{"compound": "fluorosilicate glass (SiOF) with 7% F (modelled as Si36F8O68)", "system": "one triplet O2 molecule, at one cell's bottleneck, in a ring of 11 Si and 11 O atoms, centred 2.22 Å from the nearest atom of the undisturbed glass, closest contact O to O 2.60 Å, at the transition state", "method": "r2SCAN+rVV10", "remark": "the glass is a bond-switching model; the search can miss sites where the gas takes an electron or reacts", "molecular Bader charge [e]": -0.03, "integrated spin density on the molecule divided by the free-molecule value": 0.99, "molecular bond length [Å]": 1.224, "displacement of the most displaced atom of the amorphous host [Å]": 0.63, "host strain energy [eV]": 0.27}
{"compound": "reaction of CuCl with HCOOH to form Cu(HCOO) and HCl in the gas phase", "method": "PW6B95-D3(BJ)//ωB97X-D3(BJ)", "remark": "the same calculation in ωB97M-V missed its lab check on transition metals' reaction enthalpies", "heat of reaction ΔH at 298 K [kJ mol⁻¹]": 42.0}
{"compound": "the reaction cyclo[CCCCHCH(O)CH]* → cyclo[CCCCCH(O)CH]* + H* on Mo(110)", "method": "harmonic transition-state theory on optB88-vdW//rev-vdW-DF2", "remark": "the same calculation in rev-vdW-DF2 missed its lab check on barriers", "log10(k_f/s⁻¹) at 200 °C": 5.4, "log10(k_f/s⁻¹) at 300 °C": 6.7, "log10(k_f/s⁻¹) at 400 °C": 7.7, "log10 of the backward rate constant in site⁻¹ s⁻¹ at 300 °C and unit coverages": 4.7}
{"compound": "EtCOOH adsorbed on Ru(0001), with a quarter layer of O in hcp hollows (2×2)", "system": "molecular adsorption, coverage 0.99 nm⁻²", "method": "vdW-DF2", "remark": "not checked against measurements", "adsorption energy, defined as E(adsorbate/surface) − E(surface) − E(free adsorbate) [eV]": -1.05}
{"compound": "gaseous Ta(SiH3)Cl3", "system": "name: trichloro(silyl)tantalum", "method": "ωB97M-V//ωB97X-D3(BJ)", "remark": "not checked against measurements", "adiabatic EA [eV]": 2.11}
{"compound": "otherwise H-covered Ge(001)-2×1", "system": "reaction SiH3Cl(g) → SiH2Cl* + H* (dissociative adsorption) at the two atoms of one dimer (bare Ge and bare Ge), 2.56 nm² cell", "method": "rev-vdW-DF2//r2SCAN+rVV10", "remark": "r2SCAN+rVV10 missed its lab check on barriers", "activation energy from the adsorbed state [eV]": 0.59, "transition-state energy relative to the separated reactants [eV]": 0.22, "reverse activation energy [eV]": 1.58, "energetic span of the reaction path (largest rise from any state to a later one) [eV]": 0.59}
{"compound": "Nb", "space_group": "Im-3m, cubic", "system": "unsupported (100) film with a thickness of 0.5 nm, made, 3-monolayer film, J ∥ [001], 300 K", "method": "RPBE on rescaled r2SCAN geometries", "remark": "not checked against measurements", "ballistic conductance per width G/W at -0.2 eV relative to the Fermi level [G₀/nm]": 8.45, "ballistic conductance per width G/W at -0.1 eV relative to the Fermi level [G₀/nm]": 8.17, "ballistic conductance per width G/W at +0.1 eV relative to the Fermi level [G₀/nm]": 5.18, "ballistic conductance per width G/W at +0.2 eV relative to the Fermi level [G₀/nm]": 3.98}
{"compound": "model SiOCH: methylated a-SiO2, 2.8 Si-CH3 nm⁻², 1.4 OH nm⁻²", "system": "reaction O-H* + HfCl4 → O-HfCl3* + HCl, lateral cell area: 1.45 nm²", "method": "r2SCAN+rVV10", "remark": "one patch of a glass that a learned potential made; the slab may have a lower form", "Hf–O bond length of the newly formed bond in the product [Å]": 1.90}
{"compound": "platinum cluster containing 6 atoms, supported on titanium(0001)", "system": "energetically preferred flat adsorption geometry", "method": "PBEsol", "remark": "the program warned about an electronic state; the slab's magnetism may be an artefact", "minimum intra-cluster Pt-Pt bond length [Å]": 2.72, "shortest bond length to surface Ti [Å]": 2.42, "total Hirshfeld spin moment of the cluster [Bohr magnetons]": 0.0, "adhesion energy relative to the free cluster frozen in its supported geometry (positive = bound) [eV]": 32.29}
{"compound": "rutile-type TiO2–ZrO2 superlattice with (110) interfaces", "system": "3/1 periodicity in cation planes, stress-free cell, space group Pm, ideal rutile frame with a ≤ b", "method": "r2SCAN+rVV10", "remark": "not checked against measurements; the rutile cell can't hold a distortion that may lower it; functionals give different space groups; undoped rutile TiO2 comes out much too soft", "mean Ti polar displacement ⟨u_a⟩ [Å]": 0.036, "avg. Ti polar shift ∥ b [Å]": 0.036, "average polar shift of Ti in the c direction [Å]": 0.020}
{"compound": "SnO2 (P42/mnm) with H on 3.12% of the O sites (1.7×10²¹ cm⁻³)", "system": "periodic array of neutral dopants, at the undoped r2SCAN lattice, no spin-orbit coupling", "method": "LAK on r2SCAN geometries", "remark": "the same calculation in HSE06 missed its lab check", "Moss–Burstein shift from rigid-band filling of the pure host to the same electron concentration [eV]": 1.776, "optical effective mass m*_opt from rigidly filling the undoped host's conduction band with as many electrons [m0]": 0.454, "unscreened plasma energy of the undoped host in the rigid-band approximation at the same electron concentration [eV]": 2.29}
{"compound": "non-crystalline HfO2 with 6.7 surface OH groups per square nanometer", "system": "reaction O-H* + Hf(OtBu)4 → O-Hf(OtBu)3* + tBuOH (Hf(OtBu)4 = tetrakis(tert-butoxo)hafnium) at a full inhibitor layer of butanethiol (bound by BuSH + OH* → C4H9S* + H2O; 3.3 per nm²), less one molecule per cell,, lateral cell area: 1.19 nm²", "method": "optB88-vdW//r2SCAN+rVV10", "remark": "not checked against measurements; an unconfirmed saddle; crowded by its periodic images; one patch of a glass that a learned potential made", "activation barrier from the adsorbed state [eV]": 0.42}